Computed values

Task: estimate the HISS result for Ni on Si's site in Si2N2O (Cmc21) (net spin 5 μB at charge +1 and 4 μB at charge 0) (remark: the spin is unsure; such values missed their lab check).
Answer: vertical transition energy for radiative electron capture, initial charge state +1 5.46 eV and vertical excitation energy from the VBM to the defect level, initial charge state +1 1.97 eV

Task: estimate the DFT (r2SCAN) result for an Y dopant on a Sn site neighboring a Na dopant on a Sn site in α-tin(II) oxide (charge 0, atom: Y with 4 O at 2.16 to 2.24 Å, part of the defect).
Answer: ground-state Bader charge of Y 2.12 e

Task: estimate the PBE0-D3(BJ)//ωB97X-D3(BJ) result for the reactant complex of the gas-phase protolysis MoO2(acac)2 + N2H4 → MoO2(NH2NH)(acac) + Hacac (singlet; Hacac: acetylacetone (enol), acac: acetylacetonate) (remark: not checked against measurements).
Answer: enthalpy minus the summed enthalpies of the isolated reactants, all at 298 K -33.5 kJ mol⁻¹

Q: What does RPBE//r²SCAN+rVV10 give for the reaction F(g) → F(surface) on F/Pd(111) with 22.9 F atoms nm⁻² adsorbed on the originally clean surface (0.79 nm^2 surface supercell) (remark: r2SCAN+rVV10 missed its lab check; a rebuilt layer, which a real surface needn't reach; r2SCAN+rVV10's magnetism here may be an artefact)?
A: The average reaction energy from zero to this coverage is -2.54 eV.

Task: estimate the RPBE on rescaled rev-vdW-DF2 geometries result for a substitutional Ni atom in the top layer of Ru(10-11) (remark: the same calculation in rev-vdW-DF2 missed its lab check on pure metals).
Answer: substitution energy relative to bulk Ru and ferromagnetic bulk Ni -0.25 eV and E_segr from a like site at 4.4 Å depth to this site (negative if exothermic) -0.59 eV

Q: What does LAK on r²SCAN geometries give for an O atom (bonded to 1 In and 2 Ga; 3.61 Å from the defect) (the higher in coupling of 2 such) at an O vacancy with one H 2.7 Å away (charge -1; as H on metal; the missing O was bonded to 1 In and 2 Ga; the metals nearest to the vacant site are Ga at 0.8 Å, In at 2.3 Å, Ga at 2.8 Å, Ga at 3.2 Å and Ga at 3.5 Å) in amorphous indium-gallium oxide (1:2 In:Ga) (remark: such values missed their lab check; a learned potential made the glass; metals trap two of the electrons, and in HSE06 such forms are almost never as stable as charge +1)?
A: The ¹⁷O C_Q is 5.65 MHz.

Q: What does HISS give for interstitial H in amorphous In-Si-O with an In/Si atomic ratio of 14/1 (152-atom model no. 3, E_F = E_CBM, chemical potential from ½H2) (remark: a learned potential made the glass; not checked against measurements)?
A: The lowest defect formation energy over all sites, charge state +1 is -1.32 eV and the energy of formation at the most favourable site (charge -1, only the hydride included at -1) is 0.11 eV.

Task: estimate the transition-state theory on RPBE//r²SCAN+rVV10 result for the reaction SnCl2(g) → SnCl2* (addition to dangling bonds; the Sn atom bridges the two sites) at neighbouring atoms of two dimers in one row (bare Ge and bare Ge) on clean Ge(001)-(2×1) (periodic surface cell, 2.56 nm²) (remark: r2SCAN+rVV10 missed its lab check on barriers; a barrierless path may exist; a lower path may exist; the saddle may be that of another motion).
Answer: lg(k/s⁻¹), adsorbed state → TS, at 300 °C 9.9, lg(k/s⁻¹), adsorbed state → TS, at 400 °C 10.4 and lg(k/s⁻¹), adsorbed state → TS, at 500 °C 10.7

Q: What does PBE0-D3(BJ)//ωB97X-D3(BJ) give for an intermediate of the gas-phase ligand exchange Ru(CH2CHCH2)2(cod) + AlCl3 → Ru(CH2CHCH2)(cod)Cl + Al(CH2CHCH2)Cl2 (singlet, with both the old and the new bonds; cod: 1,5-cyclooctadiene) (remark: not checked against measurements)?
A: The enthalpy minus the summed enthalpies of the isolated reactants, all at 298 K is -58.5 kJ mol⁻¹.

Task: estimate the DFT (r2SCAN) result for Ti migration by the vacancy mechanism in HfB2 (P6/mmm) (on Hf's site, paired with a vacancy of Hf).
Answer: QTAIM (Bader) net atomic charge of Ti at the saddle point 1.34 e, magnetic moment of Ti at the transition state 0 Bohr magnetons, defect relaxation volume in the saddle-point configuration 0.1 Å3, nearest titanium-boron distance at the transition state 2.38 Å and nearest titanium-hafnium distance at the transition state 2.63 Å

Task: estimate the r²SCAN on HSE06 geometries result for Na in an interstitial position neighboring Zn on a lattice site in diamond cubic elemental silicon (charge 0, spin 1/2, about Cs symmetry, nucleus: Zn with 4 Si at 2.29 to 2.71 Å and 1 Na at 2.50 Å, part of the defect, 2.71 Å from the atom with the most spin) (remark: probably depends on the cell's size).
Answer: quadrupole coupling constant of ⁶⁷Zn 37.1 MHz and site spin magnetisation (Voronoi-cell integration) 0.080 electrons

Task: estimate the rev-vdW-DF2 with spin-orbit coupling result for a parallel-oriented InS-on-SnSe2 heterobilayer (GaSe-type InS), AbC-AbbA (registry given bottom first, anions in caps, strained to a shared lattice constant a) (remark: not checked against measurements).
Answer: E_VBM(Γ) − E_vac (top side) -6.146 eV, layer 1 contribution to the VBM (layers counted from the bottom) 100 %, layer 2 contribution to the VBM (layers counted from the bottom) 0.00 %, conduction band minimum at M relative to the top vacuum level -5.458 eV, layer 1 character of the conduction-band minimum (bottom layer = 1) 95 % and layer 2 character of the conduction-band minimum (bottom layer = 1) 5 %

Task: estimate the r²SCAN+rVV10//rev-vdW-DF2 result for the elementary step SiH2I2* → SiH2I* + I* on NiSi(111) (Ni/Si termination) precovered with 1.9 ethylcyclopentadienyl (EtCp) per nm² (cell cross-section 1.54 nm^2) (remark: the same calculation in rev-vdW-DF2 missed its lab check on clean surfaces' barriers).
Answer: E_a from the adsorbed reactant 0.06 eV, E_a,rev (from separately adsorbed products) 1.40 eV and E_TS − E(gas-phase reactant) -1.08 eV

Q: What does r²SCAN+rVV10 give for the reaction O-H* + Si2Cl6 + NH3 → O-Si(SiCl3)Cl2* + NH3·HCl (first ligand exchange; SiCl3 = trichlorosilyl) on α-cristobalite SiO2(101) with 4.9 single silanols per nm² (1.63 nm² cell) (remark: the saddle covers only part of the step)?
A: The ZPE correction to the activation energy relative to the adsorbed state is -0.03 eV and the ΔZPE‡ relative to the separated reactants is 0.07 eV.

Task: estimate the CCSD(T)//ωB97X-D3(BJ) result for Al(CH3)2Cl + HN(CH3)2 → Al(N(CH3)2)(CH3)Cl + CH4 (protonolysis, gas phase) (remark: the same calculation in ωB97M-V missed its lab check on activation energies).
Answer: H(TS) − H(separated reactants) at 298 K on the singlet (S = 0) surface 9.1 kJ mol⁻¹

Q: What does r²SCAN+rVV10 give for an MFM capacitor at 0 V (ferroelectric: tetragonal P4mm PbZr0.5Ti0.5O3 (001), both electrodes: Pt (001)) (16 cation planes thick, ending in (Zr,Ti)O2 below and PbO above, ordered alloy, fcc Pt strained to fit the film, abrupt single-domain model, polarized toward the top interface, planes counted from the interface that the polarization points away from) (remark: not checked against measurements)?
A: The cation–anion polar displacement along the film normal in cation plane 1 is 0.30 Å, the cation–anion polar displacement along the film normal in cation plane 2 is 0.44 Å, the cation–anion polar displacement along the film normal in cation plane 3 is 0.35 Å, the cation–anion polar displacement along the film normal in cation plane 4 is 0.47 Å, the cation–anion polar displacement along the film normal in cation plane 5 is 0.35 Å and the cation–anion polar displacement along the film normal in cation plane 6 is 0.47 Å.

Task: estimate the r²SCAN+rVV10 on rev-vdW-DF2 geometries result for an ordered monolayer of the alkyne C6H10 (R-C≡CH → RCC* + ½ H2, R = butyl) on bare Ag(111) surface (areal density 5.56 nm⁻², 2-molecule supercell) (remark: not checked against measurements).
Answer: average reaction energy per adsorbate (uncoated surface and gas as reference, negative = favourable) -0.47 eV and substrate work function before coating 4.53 eV

Q: What does DD-PBE0 on HSE06 geometries give for Zn on Y's site in cubic Y2O3 (Ia-3) (charge +2, spin 3/2, on the Y site with 6 O at a mean 2.28 Å, about C3 symmetry, nucleus: Y with 6 O at 2.21 to 2.36 Å, 2.31 Å from the atom with the most spin, mean of 3 alike) (remark: a lower, rearranged state exists; the ground state is unsure)?
A: The site spin magnetisation (Voronoi-cell integration) is -0.008 electrons.

Q: What does rev-vdW-DF2//r²SCAN+rVV10 give for the reaction N-H* + N-Sn(NMe2)3* → (N)2Sn(NMe2)2* + HNMe2 (later ligand exchange; following N-H* + Sn(NMe2)4 → N-Sn(NMe2)3* + HNMe2; the grafted Sn is bonded to one NH of the surface) on β-Si3N4(0001) with 6.0 NH2 and 6.0 NH per nm² (1.50 nm² cell) (remark: not checked against measurements)?
A: The reaction energy to the infinitely separated products, at the most favorable site found is 0.40 eV.

Task: estimate the RPBE//r²SCAN+rVV10 result for the reaction O-H* + Ge2H6 → O-GeH3* + GeH4 (first ligand exchange; GeH3 = germyl) on hydroxylated α-Al2O3(0001), with 15.3 bridging OH per nm² (1.37 nm² cell) (remark: not checked against measurements).
Answer: pre-reaction adsorption energy (negative = energetically favorable) 0.22 eV, energy of reaction ΔE_r (reactants and products both separated) 0.73 eV, net energy change from isolated reactants to isolated products at the most favorable site examined 0.49 eV, reaction energy from isolated reactants to adsorbed products (before desorption) 0.89 eV and energy of desorption of the volatile reaction product -0.16 eV

Task: estimate the r²SCAN on HSE06 geometries result for a Mg dopant on a B site neighboring a C dopant on a B site in boron nitride (F-43m) (charge -1, spin 1/2, about C1 symmetry, nucleus: B with 4 N at 1.54 to 1.57 Å, 2.31 Å from the atom with the most spin) (remark: this charge is never the stable one).
Answer: e²qQ/h for ¹¹B 0.30 MHz and site spin magnetisation (Voronoi-cell integration) 0.021 electrons

Task: estimate the DFT (PBEsol) result for a (100) superlattice of anatase TiO2 and HfO2 (2 and 2 cation planes in turn, stress-free, space group P2/c, the ideal anatase cell's axes) (remark: the same calculation in PBEsol on the r2SCAN+rVV10 structure missed its lab check; functionals give different space groups).
Answer: high-frequency dielectric constant along a 5.39, relative permittivity at optical frequencies for E ∥ b 5.15 and cc component of the high-frequency dielectric tensor ε_∞ 5.05

Q: What does r²SCAN on r²SCAN+rVV10 geometries give for the reaction Ta-N + HCl → Ta-Cl + H-N of one molecule with one Ta-N bond in amorphous Ta3N5 (at one 2.04 Å bond picked as typical, with the attacked Ta bonded to 5 N, and the leaving N to 4 Ta at angles of 97°, 98° and 140° to the bond) (remark: the same calculation in r2SCAN+rVV10 missed its lab check on reaction energies; a learned potential made the glass; other bonds change too; the search is unsure in glasses with a metal; the molecule splits at another bond first; the attacked bond doesn't fully break)?
A: The E(product) − E(empty glass) − E(free molecule) is 1.74 eV.

Task: estimate the RPBE on rescaled r²SCAN geometries result for an isolated [100] wire in vacuum, 1.32 nm in diameter, of zirconium disilicide (Cmcm) (wire stoichiometry Zr10Si20, 30 atoms in the 1D unit cell) (remark: this method missed its lab check on elements' work functions; partly reconstructed from the ideal cut).
Answer: Φ 4.09 eV